Computed values

1. HNMe2 adsorbed on hydroxylated wurtzite ZnO(0001), with 5.6 bridging OH per nm², coverage 0.92 per nm², intact: ωB97M-V//r2SCAN+rVV10 (remark: not checked against measurements; the slab has an unscreened polarization field; a bond of the surface opens) E_ads (negative for stable adsorption) -1.08 eV
2. (111) facet of In2O3 in the bixbyite structure, hydroxylated to 3.4 bridging OH per nm², surface O atom (bonded to 2 In, and to Hf of the adsorbate; 0.3 Å below the adsorbate-free surface's top heavy atom) beside the adsorbed product of the step O-H* + HfCl4 → O-HfCl3* + HCl, coverage 0.56 per nm²: PBEsol ΔSCF on r2SCAN+rVV10 geometries (remark: its lab check passed, but had no case like this; the product may have lower forms) O 1s binding energy (referenced to the vacuum level of the adsorbate-free surface, calibrated to one measured line) 534.84 eV, EB(O 1s) − EB(substrate O 1s) 0.78 eV
3. amorphous AlF3, reaction Al* + 3 F* + CH4(g) → Al vacancy + AlF2(CH3)(g) + HF(g) at a top Al atom (originally bonded to 5 F), 1.39 nm² cell: ωB97M-V//r2SCAN+rVV10 (remark: r2SCAN+rVV10 missed its lab check on which materials etch; one site of one small amorphous model) overall ΔE per removed atom 5.89 eV
4. subsurface interstitial F under the Ir(111) surface, the most weakly bound atom of an adsorbed layer of 5.2 F atoms/nm² (3 per cell), with the others left on the surface, most stable site 2.15 to 4.3 Å deep: RPBE on rescaled rev-vdW-DF2 geometries (remark: the same calculation in rev-vdW-DF2 missed its lab check on pure metals; metastable, as a structure with a displaced host atom lies over 1 eV lower; reference state: metastable, as a structure with another adatom moved lies lower) ΔE vs. F(ads) 6.57 eV
5. gas-phase ion-pair formation e⁻ + ZnCpEt → ZnEt⁺ + Cp⁻ + e⁻: PBE0-D3(BJ)//ωB97X-D3(BJ) (remark: not checked against measurements) thermochemical onset at 0 K 8.19 eV
6. amorphous InGaZnO4 of low density (5.24 g/cm³), O atom (bonded to 3 In and 1 Zn; 2.65 Å from the defect) at an O vacancy (charge +2; the missing O was bonded to 2 In and 2 Zn; nearest metals Zn at 2.3 Å, Zn at 3.1 Å, In at 3.1 Å and In at 3.2 Å): LAK on r2SCAN geometries (remark: such values missed their lab check; a learned potential made the glass; the sign means little, as η is near 1) ¹⁷O quadrupolar coupling constant C_Q 1.85 MHz
7. clean TiN(100), reaction W(CO)6 → W(CO)5* + CO*, 1.16 nm² cell, gas at 10 Pa: transition-state theory on optB88-vdW//r2SCAN+rVV10 (remark: r2SCAN+rVV10 missed its lab check on sticking probabilities) Arrhenius activation energy of the reaction from the adsorbed state at 250 °C 0.51 eV, log10 of the first-order rate constant for reaction of the adsorbed species, in s⁻¹, at 250 °C 8.8, log10 of the rate constant of the reverse reaction in s⁻¹ at 250 °C 7.7, log10(forward TOF / s⁻¹) at 250 °C, without the back reaction 4.1
8. the gas-phase reaction TeCl(NH2) → TeCl + NH2: ωB97M-V//PBE0-D3(BJ) (remark: not checked against measurements; spin-orbit coupling is treated only roughly) bond dissociation enthalpy at 298 K 232.1 kJ mol⁻¹, ΔG (298 K, 1 bar) 190 kJ mol⁻¹, ΔG (500 K, 1 bar) 161 kJ mol⁻¹, ΔG (700 K, 1 bar) 133 kJ mol⁻¹
9. vacuum-separated ZrO2 (100) slab containing 8 cation layers and constructed from the monoclinic structure (space group P21/c), bare: PBEsol on r2SCAN+rVV10 geometries (remark: not checked against measurements) surface energy σ (mean of both faces) 1.60 J m-2, energy difference E − Em (m: bulk monoclinic P21/c phase) 345.4 meV per cation, absolute difference in E_vac between the top and bottom surfaces 0.00 eV
10. pyridine adsorbed on bare β-Mo2N(001), coverage 0.69 per nm², intact: rev-vdW-DF2 (remark: the surface is metastable, as it has a lower form) length of the shortest adsorbate-to-surface N-Mo bond 2.11 Å
11. monoclinic HfO2 (P21/c), Sr on Hf's site next to interstitial H, net spin 0 μB at charge +1 and 1 μB at charge 0: HISS (remark: one charge is never the lowest (negative U); the host also self-traps holes; such barriers missed their lab check, and real ones can be far lower) classical hole trapping barrier from configuration-coordinate potential energy curves, defect charge 0 before capture 0.31 eV
12. monoclinic (P21/c) ZrO2 with Al on 12.5% of the cation sites and Ta on 12.5% of the cation sites, stress-free, one quasi-random Zr24Al4Ta4O64 cell: DFT-HSE06 mean static relative permittivity at constant strain 20.0, smallest principal static relative permittivity, strain-clamped 16.9, intermediate principal value of the clamped static dielectric tensor 20.6, largest eigenvalue of the static dielectric tensor at fixed strain 22.5
13. bare ruthenium(0001), reaction C6H6N* + H2 → aniline + H* at a full inhibitor layer of aniline (bound by aniline → C6H6N* + ½ H2; 1.9 per nm²), 1.57 nm² cell, gas at 10 Pa: transition-state theory on r2SCAN+rVV10 (remark: this method missed its lab check on layers' densities and losses) Arrhenius activation energy of the reaction from the adsorbed state at 250 °C 0.34 eV, log10 of the pre-exponential factor for the reaction from the adsorbed state in s⁻¹ at 250 °C 12.5, log10 of the first-order rate constant for reaction of the adsorbed species, in s⁻¹, at 250 °C 9.3, log10 of the rate constant of the reverse reaction in s⁻¹ at 250 °C 6.4, kB T² d ln k_des/dT for the gaseous product at 250 °C 2.80 eV, log10 of the attempt frequency for desorption of the volatile product in s⁻¹ at 250 °C 19.0
14. gaseous RuEt(CO)2, name: dicarbonyl(ethyl)ruthenium: CCSD(T)//ωB97X-D3(BJ) (remark: not checked against measurements) IE_v 8.44 eV, IP_ad 6.96 eV, electron affinity at the fixed neutral geometry 1.74 eV, adiabatic electron affinity EA_ad 1.94 eV, vertical detachment energy of the anion 2.07 eV
15. CH3/MoSi2(10-11) (hexagonal phase, Si termination): detailed balance with unit sticking on r2SCAN+rVV10//rev-vdW-DF2 (remark: the same calculation in rev-vdW-DF2 missed its lab check on binding energies) log10(kd/s⁻¹) for desorption at 200 °C -8.6, log10(kd/s⁻¹) for desorption at 300 °C -4.3, log10(kd/s⁻¹) for desorption at 400 °C -1.3
16. α-cristobalite SiO2(101) with 4.9 single silanols per nm², etch step (*O)2SiF2 + CF2(g) → (*O)SiF2-CF2-*O (CF2 inserting into the Si-O back bond; once the site has reacted with 1 HF), 1.63 nm² cell: HSE06-D3(BJ)//r2SCAN+rVV10 (remark: not checked against measurements) pre-reaction adsorption energy, negative for a bound state -0.38 eV, reaction energy with the separated reactants as the zero of energy -0.97 eV
17. diamond cubic Si (Fd-3m), Sc on Si's site, charge 0, spin 1/2, about Cs symmetry, nucleus: Si with 4 Si at 2.35 to 2.36 Å, 3.39 Å from the atom with the most spin, mean of 3 alike: r2SCAN on HSE06 geometries (remark: sensitive to the k-mesh; rough, as it's sensitive to the k-mesh; the isotropic part lacks core polarization) isotropic hyperfine constant a(²⁹Si) -21.7 MHz, axial spin-dipolar term b of the ²⁹Si A-tensor (A∥ = a_iso + 2b) -4.05 MHz
18. gas-phase reaction SiH3(NHiPr) → SiH3(NH2) + propene: transition-state theory on r2SCAN-D4//PBE0-D3(BJ) (remark: not checked against measurements) common logarithm of the unimolecular rate coefficient in the high-pressure limit (s⁻¹), 200 °C -18.3, common logarithm of the unimolecular rate coefficient in the high-pressure limit (s⁻¹), 300 °C -12.7, common logarithm of the unimolecular rate coefficient in the high-pressure limit (s⁻¹), 400 °C -8.8
19. SiClOCH3* → SiOCH3* + Cl* on the Si-terminated TaSi2(10-12) surface: harmonic transition-state theory on rev-vdW-DF2 (remark: this method missed its lab check on barriers) 200 °C forward rate constant, log10(k/s⁻¹) 9.2, 300 °C forward rate constant, log10(k/s⁻¹) 10.0, 400 °C forward rate constant, log10(k/s⁻¹) 10.5, log10 of the reverse rate coefficient in s⁻¹ per surface site at 300 °C, for unit coverages of the reacting species 5.8
20. single Sb dopant replacing a host atom 4.7 Å under the Al(111) surface: rev-vdW-DF2 vertical position of Sb above the clean surface's outermost atoms -4.60 Å, distance of Sb from the ideal lattice position 0.10 Å, distance between Sb and the closest Al atom 2.92 Å, Bader charge of the antimony atom -1.18 e, greatest distance moved by a host atom 0.16 Å
21. the reaction CH3C(CH3)NH* → CH3C(CH3)N* + H* on Mo(111): optB88-vdW//rev-vdW-DF2 (remark: not checked against measurements) surface reaction energy ΔE, each adsorbate in its own cell -0.41 eV
22. gas-phase reaction SiI3OH → SiI2O + HI: transition-state theory on r2SCAN-D4//PBE0-D3(BJ) with Lindemann falloff (remark: the same calculation in ωB97M-V missed its lab check on main-group rates; the saddle lies below the separated products) log10(k/s⁻¹) at 300 °C and 100 Pa N2 -6.5
23. phosphosilicate glass with one P to eight Si (modelled as Si32P4O74), reaction P-O + HCl → P-Cl + H-O of one molecule with one P-O bond, at one 1.6 Å bond picked for a low transition state, with the attacked P bonded to 4 O, and the leaving O to 2 P at an angle of 133° to the bond: r2SCAN+rVV10 (remark: this method missed its lab check on reaction energies; the glass is a bond-switching model) ΔEr with respect to the isolated gas molecule and the empty glass host (exothermic if < 0) 0.75 eV
24. AlN (wurtzite), Cr content 50% of cation sites, stress-free, one quasi-random Al24Cr24N48 cell: r2SCAN+rVV10 (remark: not checked against measurements; an electronic state is unsure) a-axis length 3.263 Å, unit-cell edge c 4.604 Å
25. water-induced splitting of the Si–N linkage of Si(NH2)3-N(SiH3)2 (a molecular model of silicon nitride) in aqueous media, 3 further explicit waters, in pure water, associative path: DLPNO-CCSD(T)/CBS//B3LYP-D4 plus ωB97M-V/SMD solvation (remark: this method missed its lab check) complexation free energy at 25 °C (reactant complex minus separated reactants) 16.4 kJ mol⁻¹, free energy of the Si–O bond-forming transition state TS1 relative to the isolated reactants at 25 °C 92.5 kJ mol⁻¹, ΔG for forming the first intermediate, an adduct, from the separate reactants at 25 °C 4.3 kJ mol⁻¹, G(INT2, adduct) − G(separated reactants) at 25 °C 66.1 kJ mol⁻¹, Gibbs free energy of TS3 (Si-N bond cleavage) relative to the separated reactants at 25 °C 77.7 kJ mol⁻¹, G(product complex) − G(separated reactants) at 25 °C -40.9 kJ mol⁻¹
26. single N-for-O substitution in an amorphous oxide with cation composition In:Ga:Zn = 1:4:1, at an O site originally bonded to Ga at 1.82 Å, Ga at 1.83 Å, Zn at 2.02 Å: DD-PBE0 (remark: a learned potential made the glass; not checked against measurements, and a related check on crystals missed; one site in one model; includes a lasting rearrangement of the glass) E_CBM - E(+/−) 1.40 eV, E(+/−) - E_VBM 2.75 eV
27. AlN, N-on-Al antisite, net spin 1 μB at charge +3 and 0 μB at charge +2, in a metastable form at charge +2: DFT-r2SCAN (remark: one charge would lose its carrier to a band; such energies were too low in their lab check) vertical emission energy for recombination of a conduction band electron with the defect in charge state +3 4.18 eV, vertical valence-band-to-defect transition energy, initial charge +3 0.72 eV
28. gaseous CaMe, name: methylcalcium: r2SCAN-D4//ωB97X-D3(BJ) (remark: not checked against measurements) IE_v 5.45 eV, IP_ad 5.42 eV, electron affinity at the fixed neutral geometry 0.72 eV, adiabatic electron affinity EA_ad 0.76 eV, vertical detachment energy of the anion 0.75 eV
29. O vacancy with added 2 F near the interface of orthorhombic Hf0.5Zr0.5O2(100) on amorphous SiO2, 0.3 Å into the orthorhombic Hf0.5Zr0.5O2 from interface 1: DFT-r2SCAN (remark: one site in one model; not checked against measurements) E_bind(2 F) referenced to free atoms, positive for binding, q = +1 for both initial and final states 9.14 eV, E_bind(2 F) referenced to free atoms, positive for binding, q = 0 for both initial and final states 10.99 eV, binding energy (positive if bound) relative to 2 free F atoms (Fermi level at mid-gap of orthorhombic Hf0.5Zr0.5O2) 9.37 eV, binding energy (positive if bound) relative to 2 free F atoms (Fermi level at the CBM of orthorhombic Hf0.5Zr0.5O2) 10.54 eV
30. aqueous [ZrCl(OH)2(H2O)3]⁺ ion, distorted octahedral, singlet: B3LYP-D4/C-PCM with no outer waters highest harmonic vibrational frequency 3849 1/cm
31. polar ZrO2 (Pca2_1, No. 29) with 12.5% overall cation-site Y occupancy built up by successively filling adjacent cation layers parallel to the bc plane and 3.12% of the O positions left empty to compensate, stress-free, Zr28Y4O62 cell: DFT-r2SCAN (remark: not checked against measurements; the polar phase is strongly distorted) isotropic aggregate bulk modulus, (KV + KR)/2 195 GPa, VRH shear modulus 85 GPa
32. a-In–Ga–Zn–O with cation ratio In:Ga:Zn = 2:1:2, In atom (bonded to 4 O; 3.99 Å from the defect) at interstitial H (charge -1; as H on metal; nearest metals Zn at 1.6 Å, In at 2.0 Å, Zn at 2.8 Å, Zn at 3.5 Å and Zn at 3.6 Å): LAK on r2SCAN geometries (remark: such values missed their lab check, which had only other elements; a learned potential made the glass; usually not the lowest form at this charge; the sign means little, as η is near 1) ¹¹⁵In NQCC (C_Q) 216 MHz